Simulation summary

With r2SCAN, we obtain for Rh2CuAl4 [P4/mmm] a real part of the dielectric function at 633 nm of -9.3 and an imaginary part of the relative permittivity at 633 nm of 4.1.
Calculations on ZnSc3N2 [P63/mmc] with r2SCAN yield a real part of the dielectric function at 633 nm of -2.0 and an imaginary part of the relative permittivity at 633 nm of 7.5.
Calculations on SrNi2Al9 [P6/mmm] with r2SCAN yield a real part of the dielectric function at 633 nm of -0.92 and an imaginary part of the relative permittivity at 633 nm of 43.
Calculations on La8RhZn2 [C2/m] with r2SCAN yield a real part of the dielectric function at 633 nm of -11 and an imaginary part of the relative permittivity at 633 nm of 25.
With r²SCAN+rVV10, we obtain for LaY2As3 [Immm] a real part of the dielectric function at 633 nm of 8.3 and an imaginary part of the relative permittivity at 633 nm of 9.7.
Calculations on ScTiGe [I4/mmm] with r2SCAN yield a real part of the dielectric function at 633 nm of 5.5 and an imaginary part of the relative permittivity at 633 nm of 18.
Calculations on Sr5Ga9 [R-3m] with r2SCAN yield a real part of the dielectric function at 633 nm of -2.3 and an imaginary part of the relative permittivity at 633 nm of 24.
With r2SCAN, we obtain for La3Mg2Au2Si4 [Immm] a real part of the dielectric function at 633 nm of 7.9 and an imaginary part of the relative permittivity at 633 nm of 21.